tetragonal N₁₁Si₆Y₃ (No. 100), at 1.5 gigapascals by GFN1-xTB (tight binding) → volume 12.6 Å³ per atom
monoclinic MnO₇SrV₂ (No. 4) by r²SCAN → magnetic moment per atom 0.46 Bohr magnetons per atom